DFT results

Formula  Space group  System  Method  Remark  Result
Ca2In  Cmcm  -  r2SCAN meta-GGA  -  formation energy -0.36 eV per atom
MnFe5Cd4  P4/mmm  -  HSE06 hybrid DFT  -  magnetic moment 1.70 μB per atom
Cu2InAlO4  P2/m  +1% biaxial strain in (100), no Poisson relaxation  DFT (PBEsol)  -  energy relative to the unstrained cell 2.551 meV/atom; mean in-plane stress, positive in tension 3.772 GPa
NiN4H6O4  C2/m  -  HSE06 hybrid DFT  -  onset of strong absorption (10 per μm) 4.467 eV; reflectance at 589 nm 8.229 %; refractive index at 589 nm 1.804; extinction coefficient at 589 nm 0.000; refractive index at 193 nm 1.833; extinction coefficient at 193 nm 0.591
Ag3Ga2InSeS5  P1  -  BEEF-vdW  doubtful: it includes the strain energy of another functional's geometry  formation energy -0.51 eV per atom
Y2Si2O7  P21/m  +2% biaxial strain in the (001) plane, other dimensions held  r2SCAN meta-GGA  doubtful  hole mass (harmonic mean over directions) 5.297 m_e
Ti4Si2CN  P-3m1  -  MACE-MPA-0 (machine-learned potential)  -  shear modulus (Hill average) 109.9 GPa; Young's modulus (Hill average) 272.6 GPa; elastic constant C11 327.2 GPa; elastic constant C12 122.4 GPa; elastic constant C13 108.5 GPa; elastic constant C33 258.0 GPa
Rb3TeO3F3  R3  -  DFT (PBEsol)  -  electron effective mass 0.68 electron masses